With SevenNet-l3i5 (machine-learned potential), we obtain for Ce2 O6 Sn1 in No. 164 a bulk elastic modulus of 181 GPa.
Calculations on Ag2 Cu1 Ni3 in No. 156 with PET-OMat-S (machine-learned potential) yield a bulk elastic modulus of 139 GPa.
With MACE-MPA-0 (machine-learned potential), we obtain for Al1 C6 Ta8 Zr1 in No. 187 a bulk elastic modulus of 255 GPa.
Calculations on rock-salt scandium monosulphide in No. 225 with PBEsol yield a bulk elastic modulus of 112 GPa.
Calculations on Hg5 S1 Te4 in No. 160 with MACE-MPA-0 (machine-learned potential) yield a bulk elastic modulus of 37 GPa.
With r2SCAN, we obtain for Al1 Ga2 Sb3 in No. 156 a bulk elastic modulus of 53 GPa.
Calculations on elemental iron in No. 225 with PBEsol (remark: doubtful) yield a bulk elastic modulus of 319 GPa. Experimentally, Fe (Im-3m) has a bulk modulus of 168.3 GPa (300 K).
With PBE, we obtain for Cd1 Hg1 S2 in No. 123 (at the lattice parameters of MgHgS<sub>2</sub>) a bulk elastic modulus of 90 GPa.
With PBE+D3(BJ), we obtain for Al4TeSeS2 in P3m1 a bulk elastic modulus of 31 GPa.
Calculations on Fe2 Ni1 Pt1 in No. 65 with MACE-MPA-0 (machine-learned potential) yield a bulk elastic modulus of 195 GPa.
With PBE, we obtain for Hg1 Se1 Te1 Zn1 in No. 156 a bulk elastic modulus of 40 GPa.
Calculations on Pb1 S2 Sn1 in No. 166 with PBEsol yield a bulk elastic modulus of 60 GPa.